Computed values

Q: What does r2SCAN+rVV10 give for a surface Ir atom (bonded to 9 Ir, and to I of the adsorbate; level with the adsorbate-free surface's top heavy atom; one of 6 alike) beside reacted TiI4 (split into I2Ti (on Ir) and 2 × I (on Ir)) on bare Ir(111) surface (surface coverage 0.98 nm⁻²) (remark: other products may be lower)?
A: The minimum Ir–Ir bond length is 2.64 angstrom, the maximum bond distance r$_{max}$(Ir–Ir) is 2.77 angstrom and the Ir–I(ads) bond length is 2.73 angstrom.

Task: estimate the r2SCAN result for a Zr atom (bonded to 8 O at 2.01 to 2.53 Å; 5.2 Å into the orthorhombic Hf0.5Zr0.5O2 from the electrode's outer plane that the polarization points away from) in a stack of TiN(111)/orthorhombic Hf$_{0.5}$Zr$_{0.5}$O$_2$/TiN(111) stack (remark: one small model of the interface; the stack's own moments are left out).
Answer: Bader charge on Zr in the ground state 2.69 e

Task: estimate the PBEsol result for interstitial He in wurtzite AlN [P63mc] (in the lowest form on its migration path) (remark: not checked against measurements).
Answer: defect relaxation volume for q = 0 3.1 Å^3

Task: estimate the r2SCAN result for Bi solute atom at an W lattice site, coherent TB on (112), in wolfram [Im-3m].
Answer: bismuth Bader net charge at the nearest site to the fault plane -0.24 e, nearest-neighbor distance of Bi on the site nearest the fault plane 2.834 angstrom, QTAIM charge of Bi at a site remote from the fault -0.24 e, shortest bond length of Bi in the bulk-like region away from the fault 2.825 angstrom and relaxation volume far from the fault 6.3 Å^3

Task: estimate the ωB97X-D3(BJ) result for gaseous P(vinyl)2 (name: divinylphosphorus).
Answer: zero-point energy E$_{ZP}$ 2.326 eV

Task: estimate the PBE0-D3(BJ) result for the gas-phase reaction AuMe3(PMe3) + HF → AuMe2F(PMe3) + CH4.
Answer: imaginary frequency of the transition state (absolute value) 351 cm⁻¹, TS F-H bond distance (cleaving bond) 1.443 angstrom, TS Au-C bond distance (cleaving bond) 2.408 angstrom, C-H distance of the forming bond at the TS 1.222 angstrom and Au-F distance of the forming bond at the TS 2.683 angstrom

Task: estimate the RPBE + transition-state theory with r2SCAN vibrations result for Os$_2$Al$_3$ [I4/mmm] (Os-rich by 0.2 at.%) (remark: the same calculation in r2SCAN missed its lab check on diffusion in compounds; a lower path may exist; uses lower magnetic states in which it wasn't relaxed).
Answer: Arrhenius activation energy of the c-axis mass-transport diffusion coefficient of Os (not the tracer coefficient) at 300 °C 3.76 eV, lg D of Os parallel to c at 100 °C, mass-transport diffusivity rather than tracer diffusivity, D in cm² s⁻¹ -52.9, lg D of Os parallel to c at 300 °C, mass-transport diffusivity rather than tracer diffusivity, D in cm² s⁻¹ -35.2 and lg D of Os parallel to c at 400 °C, mass-transport diffusivity rather than tracer diffusivity, D in cm² s⁻¹ -30.2

Task: estimate the transition-state theory on r2SCAN on r2SCAN+rVV10 geometries result for one NH3 molecule in a-Si:H with 10 at.% H (H$_{12}$Si$_{108}$ model) (remark: not checked against measurements; a learned potential made the glass; may hold only below about 10^-5 Pa; for the intact gas, which may also react with the glass; uncertain by an order of magnitude or more; a real film may be far more permeable; in some cells the gas only turns or shifts at the saddle, or the barrier is only a lower bound for its path, or a lower path may be missing, or the top is approximate, as no saddle converged, or what the saddle joins is unconfirmed, or another electronic state may be lower).
Answer: log10 of the permeability coefficient in mol/(m·s·Pa) at infinite dilution and 25 °C, median over 5 simulation cells -65.4

Task: estimate the ωB97M-V//ωB97X-D3(BJ) result for the gas-phase dissociative ionization e⁻ + AlCpCl2 → AlCl2 + Cp⁺ + 2 e⁻ (remark: not checked against measurements).
Answer: thermochemical threshold at 0 K 11.84 eV

Q: What does RPBE//r2SCAN+rVV10 give for the reaction SiH2(g) + Cl* → SiH2Cl* (insertion in a surface bond) at a surface Si atom on Cl-passivated Si(110) (slab model with a 1.25 nm² lateral cell) (remark: not checked against measurements; a structure isn't fully relaxed; includes the strain of a crowded layer)?
A: The energy of the transition state above the separated reactants is 0.64 eV.

Task: estimate the r2SCAN+rVV10//rev-vdW-DF2 result for the formation of adsorbed cyclopentadiene and H* from cyclo[CH$_2$CH$_2$CHCHCH]* on Co(0001) (remark: the same calculation in rev-vdW-DF2 missed its lab check).
Answer: activation energy (E$_a$) relative to the adsorbed reactant state 0.21 eV

Task: estimate the ωB97M-V/SMD//B3LYP-D4 with no outer waters result for the aqueous equilibrium [Ru(H2O)6]²⁺ + NO3⁻ ⇌ [Ru(NO3)(H2O)5]⁺ + H2O (ligand, in any protonation state: nitrate) (remark: this method missed its lab check; the method's mean absolute error on like measurements is 8.1 log units).
Answer: log10 of the complex formation constant at 25 °C 4.3 and Δ$_r$G° at 25 °C -24.5 kJ mol⁻¹